Calculated properties

ordered Hf0.5Zr0.5O2 (#7), Au_Hf, polar orthorhombic phase, Hf and Zr in alternate (001) planes, charge -1, atom: O with 1 Au at 2.00 Å, 1 Hf at 2.14 Å and 1 Zr at 2.18 Å, 2.0 Å from the defect by PBEsol ΔSCF on r2SCAN geometries (remark: such values missed their lab check) → O 1s core-level shift relative to the same site in the perfect crystal 0.13 eV, O 1s core-level binding energy shift relative to the average over O sites in the perfect crystal -0.09 eV